With r2SCAN+rVV10, we obtain for a shorted capacitor of polar (Pca21) Hf0.5Zr0.5O2 (001) between W(110) electrodes (8 cation planes thick, ordered alloy, bcc W strained to fit the film, abrupt single-domain model, polarization counted from cubic fluorite, with 1/2 H added for each outermost cation at its top interface, polarized toward the top interface) (remark: not checked against measurements) a zero-field out-of-plane polarisation of the structure at the film centre, referenced to the cubic fluorite phase of 57.3 μC/cm2, an electric displacement field (D) at the film midplane of 57.7 μC/cm2, an out-of-plane strain at the film center relative to bulk with the same in-plane lattice parameters of -0.2 % and a mean cation–anion relative polar displacement along the plane normal in the bulk of 0.29 Å.
With r2SCAN+rVV10, we obtain for a shorted capacitor of monoclinic (P21/c) Hf0.5Zr0.5O2 (001) between Si-ended CoSi2(001) electrodes (8 cation planes thick, ordered alloy, clamped to the polar phase's lattice, twofold axis a along the polar phase's long axis, fluorite-type CoSi2 strained to fit the film, abrupt single-domain model) (remark: not checked against measurements; the electrode is strained by up to 5.1%) a zero-field out-of-plane polarisation of the structure at the film centre, referenced to the cubic fluorite phase of 0.0 μC/cm2, an electric displacement field (D) at the film midplane of 0.0 μC/cm2 and an out-of-plane strain at the film center relative to bulk with the same in-plane lattice parameters of 1.2 %.
With r2SCAN+rVV10, we obtain for a shorted capacitor of polar (Pca21) Hf0.5Zr0.5O2 (001) between Hf-ended HfN(111) electrodes (8 cation planes thick, ordered alloy, rock-salt HfN strained to fit the film, abrupt single-domain model, polarization counted from cubic fluorite) (remark: not checked against measurements; the electrode is strained by up to 5.3%; the film became distorted at an interface) a zero-field out-of-plane polarisation of the structure at the film centre, referenced to the cubic fluorite phase of 49.6 μC/cm2, an electric displacement field (D) at the film midplane of 48.7 μC/cm2 and an out-of-plane strain at the film center relative to bulk with the same in-plane lattice parameters of 0.2 %.
Calculations on a shorted MIM structure with rhodium-terminated RhAl(001) plates and a (001)-oriented P4mm KNbO3 insulator (tFE = 17 cation layers, KO-terminated, RhAl (CsCl type) strained to the FE lattice, sharp interfaces, single domain) with r2SCAN+rVV10 (remark: not checked against measurements; the electrode is strained by up to 5.6%; carriers spilled into the film in r2SCAN+rVV10, so barriers and fields reflect a pinned band edge, not the interface) yield an out-of-plane polarization of the mid-film structure, evaluated at zero field of 25.3 μC/cm2 and an electric displacement field (D) at the film midplane of 24.1 μC/cm2.
Calculations on the Cu(111)/Pca2_1-ZrO2(111)/Cu(111) junction in short circuit (single-domain film of 6 cation layers, sharp interfaces, fcc Cu electrodes strained to the film lattice, P relative to cubic fluorite) with r2SCAN+rVV10 (remark: not checked against measurements; the electrode is strained by up to 5.3%) yield a zero-field out-of-plane polarisation of the structure at the film centre, referenced to the cubic fluorite phase of 29.9 μC/cm2, an electric displacement field (D) at the film midplane of 29.4 μC/cm2 and an out-of-plane strain at the film center relative to bulk with the same in-plane lattice parameters of 0.0 %.
With r2SCAN+rVV10, we obtain for a shorted capacitor of polar (Pca21) Hf0.5Zr0.5O2 (001) between O-ended IrO2(100) electrodes (8 cation planes thick, ordered alloy, rutile IrO2 strained to fit the film, abrupt single-domain model, polarization counted from cubic fluorite) (remark: not checked against measurements; the film became distorted at an interface) a zero-field out-of-plane polarisation of the structure at the film centre, referenced to the cubic fluorite phase of 31.7 μC/cm2, an electric displacement field (D) at the film midplane of 27.1 μC/cm2, an out-of-plane strain at the film center relative to bulk with the same in-plane lattice parameters of 0.6 % and a mean cation–anion relative polar displacement along the plane normal in the bulk of 0.29 Å.
Calculations on a short-circuited thin-film capacitor of (001)-oriented P4mm KNbO3 contacted by the SrO planes of two SrNbO3(001) electrodes (17-cation-layer film, NbO2 termination, SrNbO3 (cubic perovskite) strained to the film lattice, abrupt monodomain model) with r2SCAN+rVV10 (remark: not checked against measurements; carriers spilled into the film in r2SCAN+rVV10, so barriers and fields reflect a pinned band edge, not the interface) yield an out-of-plane polarization of the mid-film structure, evaluated at zero field of 12.5 μC/cm2.
With r2SCAN+rVV10, we obtain for a short-circuited thin-film capacitor of (001)-oriented P4mm PbTiO3 contacted by the SrO planes of two SrRuO3(001) electrodes (17 cation layers, TiO2-terminated, -3% biaxial strain, cubic perovskite SrRuO3 strained to match the film, abrupt interfaces, single domain) (remark: not checked against measurements; carriers spilled into the film in r2SCAN+rVV10, so barriers and fields reflect a pinned band edge, not the interface) an out-of-plane polarization of the mid-film structure, evaluated at zero field of 93.2 μC/cm2.
Calculations on the RhAl(110)/wz-AlN(0001)/RhAl(110) stack in short circuit (single-domain film of 8 cation layers, abrupt interfaces, CsCl-type RhAl coherently strained to the film) with r2SCAN+rVV10 (remark: not checked against measurements; the electrode is strained by up to 6.4%) yield an out-of-plane polarization Pz of the film's central structure, evaluated at zero field with the nonpolar layered hexagonal phase as the reference of 134.8 μC/cm2 and an out-of-plane strain at the film center relative to bulk with the same in-plane lattice parameters of 0.0 %.
With r2SCAN+rVV10, we obtain for a shorted capacitor of wurtzite GaN (0001) between Ag(111) electrodes (8 cation planes thick, fcc Ag strained to fit the film, abrupt single-domain model) (remark: not checked against measurements) an out-of-plane polarization Pz of the film's central structure, evaluated at zero field with the nonpolar layered hexagonal phase as the reference of 131.5 μC/cm2, an electric displacement field (D) at the film midplane of 129.0 μC/cm2, an out-of-plane strain at the film center relative to bulk with the same in-plane lattice parameters of -0.4 % and a mean cation–anion relative polar displacement along the plane normal in the bulk of 0.64 Å.
Calculations on a shorted capacitor of tetragonal (P4mm) PbTiO3 (001) between Ag(001) electrodes (17 cation planes thick, ending in TiO2, fcc Ag strained to fit the film, abrupt single-domain model) with r2SCAN+rVV10 (remark: not checked against measurements; the electrode is strained by up to 5.0%; carriers spilled into the film in r2SCAN+rVV10, so barriers and fields reflect a pinned band edge, not the interface) yield an out-of-plane polarization of the mid-film structure, evaluated at zero field of 61.8 μC/cm2 and an electric displacement field (D) at the film midplane of 59.6 μC/cm2.
With r2SCAN+rVV10, we obtain for a polar Pca2_1 Hf0.5Zr0.5O2(001) slab between the Ti faces of two TiN(111) electrodes shorted together (monodomain ordered-alloy film 8 cation layers thick, rock-salt TiN strained into registry with it, atomically sharp interfaces, cubic fluorite taken as zero polarization, O added to the top interface at 1/6 per outermost cation, P_down state (away from the top electrode)) (remark: not checked against measurements; the film became distorted at an interface) a zero-field out-of-plane polarisation of the structure at the film centre, referenced to the cubic fluorite phase of 50.4 μC/cm2, an electric displacement field (D) at the film midplane of 49.7 μC/cm2, an out-of-plane strain at the film center relative to bulk with the same in-plane lattice parameters of 0.2 % and a mean cation–anion relative polar displacement along the plane normal in the bulk of 0.29 Å.
Calculations on a shorted capacitor of tetragonal (P4mm) BaTiO3 (001) between Rh-ended RhAl(001) electrodes (17 cation planes thick, ending in TiO2, CsCl-type RhAl strained to fit the film, abrupt single-domain model) with r2SCAN+rVV10 (remark: not checked against measurements; the electrode is strained by up to 5.7%; carriers spilled into the film in r2SCAN+rVV10, so barriers and fields reflect a pinned band edge, not the interface) yield an out-of-plane polarization of the mid-film structure, evaluated at zero field of 27.5 μC/cm2 and an electric displacement field (D) at the film midplane of 26.7 μC/cm2.
With r2SCAN+rVV10, we obtain for a short-circuited thin-film capacitor of (001)-oriented P4mm PbZr0.5Ti0.5O3 contacted by the SrO planes of two SrRuO3(001) electrodes (17 cation planes thick, ending in (Zr,Ti)O2, ordered alloy, cubic perovskite SrRuO3 strained to fit the film, abrupt single-domain model) (remark: not checked against measurements; a band edge is near the Fermi level in r2SCAN+rVV10, so carriers may spill into the film) an out-of-plane polarization of the mid-film structure, evaluated at zero field of 67.4 μC/cm2.
Calculations on the short-circuited Cr/BaTiO3/Cr heterostructure (tetragonal P4mm film, all layers (001)-oriented) (17 cation planes thick, ending in BaO, bcc Cr strained to fit the film, abrupt single-domain model, polarity named as it started) with r2SCAN+rVV10 (remark: not checked against measurements; the film lost most of its polarization as it relaxed; carriers spilled into the film in r2SCAN+rVV10, so barriers and fields reflect a pinned band edge, not the interface) yield an out-of-plane polarization of the mid-film structure, evaluated at zero field of 5.7 μC/cm2.
Calculations on a short-circuited Mo(110)/Hf0.5Zr0.5O2(001)/Mo(110) capacitor with a polar Pca2_1 film (film: ordered alloy of 8 cation planes, electrodes: bcc Mo strained to the film, interfaces: abrupt, single domain, P reference: cubic fluorite, added O at top interface: 1/2 per outermost cation, P direction: away from top interface) with r2SCAN+rVV10 (remark: not checked against measurements) yield a zero-field out-of-plane polarisation of the structure at the film centre, referenced to the cubic fluorite phase of 55.5 μC/cm2, an electric displacement field (D) at the film midplane of 55.5 μC/cm2, an out-of-plane strain at the film center relative to bulk with the same in-plane lattice parameters of -0.1 % and a mean cation–anion relative polar displacement along the plane normal in the bulk of 0.29 Å.
With r2SCAN+rVV10, we obtain for a polar Pca2_1 Hf0.5Zr0.5O2(001) slab between the Ti faces of two TiB2(0001) electrodes shorted together (single-domain ordered-alloy film of 8 cation layers, abrupt interfaces, AlB2-type TiB2 coherently strained to the film, cubic fluorite as the polarization reference) (remark: not checked against measurements; a band edge is near the Fermi level in r2SCAN+rVV10, so carriers may spill into the film) a zero-field out-of-plane polarisation of the structure at the film centre, referenced to the cubic fluorite phase of 48.2 μC/cm2 and an electric displacement field (D) at the film midplane of 46.6 μC/cm2.
Calculations on a shorted MIM structure with ruthenium-terminated RuAl(001) plates and a (001)-oriented P4mm KNbO3 insulator (tFE = 17 cation layers, KO-terminated, RuAl (CsCl type) strained to the FE lattice, sharp interfaces, single domain) with r2SCAN+rVV10 (remark: not checked against measurements; the electrode is strained by up to 5.8%; carriers spilled into the film in r2SCAN+rVV10, so barriers and fields reflect a pinned band edge, not the interface) yield an out-of-plane polarization of the mid-film structure, evaluated at zero field of 33.3 μC/cm2.
With r2SCAN+rVV10, we obtain for the Rh(001)/Pca2_1-Hf0.5Zr0.5O2(001)/Rh(001) junction in short circuit (tFE = 8 cation layers, ordered alloy, Rh (FCC) strained to match the FE, single domain, abrupt metal/FE interfaces, P = 0 for cubic fluorite) (remark: not checked against measurements; the electrode is strained by up to 6.2%; an electrode reconstructed) a zero-field out-of-plane polarisation of the structure at the film centre, referenced to the cubic fluorite phase of 61.0 μC/cm2, an electric displacement field (D) at the film midplane of 62.1 μC/cm2 and an out-of-plane strain at the film center relative to bulk with the same in-plane lattice parameters of -0.3 %.
With r2SCAN+rVV10, we obtain for a short-circuited TiN(111)/AlN(0001)/TiN(111) capacitor with a wurtzite film and N-terminated electrodes (8 cation monolayers, single-domain state, abrupt contacts to rs-TiN strained onto the film) (remark: not checked against measurements; an electrode reconstructed) an out-of-plane polarization Pz of the film's central structure, evaluated at zero field with the nonpolar layered hexagonal phase as the reference of 136.3 μC/cm2 and an out-of-plane strain at the film center relative to bulk with the same in-plane lattice parameters of 0.1 %.
With r2SCAN+rVV10, we obtain for an MFM capacitor of tetragonal (P4mm) BaTiO3 (001) with its TiC(001) top and bottom electrodes shorted (17 cation planes thick, ending in TiO2, rock-salt TiC strained to fit the film, abrupt single-domain model) (remark: not checked against measurements; the electrode is strained by up to 8.2%; carriers spilled into the film in r2SCAN+rVV10, so barriers and fields reflect a pinned band edge, not the interface) an out-of-plane polarization of the mid-film structure, evaluated at zero field of 22.3 μC/cm2 and an electric displacement field (D) at the film midplane of 21.1 μC/cm2.
Calculations on a shorted capacitor of polar (Pca21) HfO2 (001) between O-ended RuO2(100) electrodes (8 cation planes thick, rutile RuO2 strained to fit the film, abrupt single-domain model, polarization counted from cubic fluorite) with r2SCAN+rVV10 (remark: not checked against measurements; an electrode reconstructed) yield a zero-field out-of-plane polarisation of the structure at the film centre, referenced to the cubic fluorite phase of 38.6 μC/cm2 and an out-of-plane strain at the film center relative to bulk with the same in-plane lattice parameters of 0.4 %.
With r2SCAN+rVV10, we obtain for a short-circuited CoAl(001)/AlN(0001)/CoAl(001) capacitor with a wurtzite film and Co-terminated electrodes (single-domain film of 8 cation layers, abrupt interfaces, CsCl-type CoAl coherently strained to the film) (remark: not checked against measurements) an out-of-plane polarization Pz of the film's central structure, evaluated at zero field with the nonpolar layered hexagonal phase as the reference of 133.5 μC/cm2, an electric displacement field (D) at the film midplane of 132.0 μC/cm2, an out-of-plane strain at the film center relative to bulk with the same in-plane lattice parameters of -0.1 % and a mean cation–anion relative polar displacement along the plane normal in the bulk of 0.59 Å.
Calculations on a short-circuited thin-film capacitor of (001)-oriented P4mm BaTiO3 contacted by the SrO planes of two SrRuO3(001) electrodes (17 cation planes thick, ending in TiO2, cubic perovskite SrRuO3 strained to fit the film, abrupt single-domain model, with Hf in place of all the outermost cations at its top interface, polarized away from the top interface) with r2SCAN+rVV10 (remark: not checked against measurements) yield an out-of-plane polarization of the mid-film structure, evaluated at zero field of 24.6 μC/cm2, an electric displacement field (D) at the film midplane of 23.5 μC/cm2, an out-of-plane strain at the film center relative to bulk with the same in-plane lattice parameters of -0.8 % and a mean cation–anion relative polar displacement along the plane normal in the bulk of 0.14 Å.
Calculations on a (100)-oriented tetragonal ZrO2 film (P42/nmc) sandwiched between short-circuited titanium-terminated TiN(111) electrodes (8 cation planes thick, clamped to the polar phase's lattice, pseudocubic indices, fourfold axis in the plane along the polar phase's long axis, rock-salt TiN strained to fit the film, abrupt single-domain model) with r2SCAN+rVV10 (remark: not checked against measurements; a band edge is near the Fermi level in r2SCAN+rVV10, so carriers may spill into the film) yield a zero-field out-of-plane polarisation of the structure at the film centre, referenced to the cubic fluorite phase of 0.0 μC/cm2 and an electric displacement field (D) at the film midplane of 0.0 μC/cm2.
With r2SCAN+rVV10, we obtain for (0001)-oriented wurtzite-type Al0.75Sc0.25N between B-terminated ZrB2(0001) electrodes at zero bias (ZrB2 of AlB2 structure type constrained to the film's in-plane cell, ordered alloy 8 cationic layers thick with minority cations along zigzag chains, one domain, sharp interfaces) (remark: not checked against measurements) an out-of-plane polarization Pz of the film's central structure, evaluated at zero field with the nonpolar layered hexagonal phase as the reference of 122.2 μC/cm2, an electric displacement field (D) at the film midplane of 125.4 μC/cm2, an out-of-plane strain at the film center relative to bulk with the same in-plane lattice parameters of 0.5 % and a mean cation–anion relative polar displacement along the plane normal in the bulk of 0.55 Å.
Calculations on a shorted capacitor of wurtzite GaN (0001) between MoSi2(110) electrodes (8 cation planes thick, tetragonal MoSi2 strained to fit the film, single domain) with r2SCAN+rVV10 (remark: not checked against measurements; the electrode is strained by up to 5.8%; an electrode reconstructed; an interface reacted) yield an out-of-plane polarization Pz of the film's central structure, evaluated at zero field with the nonpolar layered hexagonal phase as the reference of 135.2 μC/cm2, an electric displacement field (D) at the film midplane of 137.1 μC/cm2 and an out-of-plane strain at the film center relative to bulk with the same in-plane lattice parameters of 0.0 %.
With r2SCAN+rVV10, we obtain for the short-circuited Ir/PbTiO3/Ir heterostructure (tetragonal P4mm film, all layers (001)-oriented) (17 cation planes thick, ending in PbO, fcc Ir strained to fit the film, abrupt single-domain model) (remark: not checked against measurements) an out-of-plane polarization of the mid-film structure, evaluated at zero field of 95.3 μC/cm2, an electric displacement field (D) at the film midplane of 95.7 μC/cm2, an out-of-plane strain at the film center relative to bulk with the same in-plane lattice parameters of 0.5 % and a mean cation–anion relative polar displacement along the plane normal in the bulk of 0.41 Å.
Calculations on a short-circuited thin-film capacitor of (001)-oriented P4mm BaTiO3 contacted by the IrO2 planes of two SrIrO3(001) electrodes (17-cation-layer film, BaO termination, SrIrO3 (cubic perovskite) strained to the film lattice, abrupt monodomain model) with r2SCAN+rVV10 (remark: not checked against measurements; a band edge is near the Fermi level in r2SCAN+rVV10, so carriers may spill into the film) yield an out-of-plane polarization of the mid-film structure, evaluated at zero field of 18.5 μC/cm2 and an electric displacement field (D) at the film midplane of 17.3 μC/cm2.
Calculations on (0001)-oriented wurtzite-type Al0.75Sc0.25N between Co(0001) electrodes at zero bias (8 cation monolayers, zigzag-chain minority-cation order, hcp Co epitaxially strained to the film, abrupt interfaces, single-domain state) with r2SCAN+rVV10 (remark: not checked against measurements; an electrode reconstructed) yield an out-of-plane polarization Pz of the film's central structure, evaluated at zero field with the nonpolar layered hexagonal phase as the reference of 118.3 μC/cm2, an electric displacement field (D) at the film midplane of 119.3 μC/cm2 and an out-of-plane strain at the film center relative to bulk with the same in-plane lattice parameters of 0.1 %.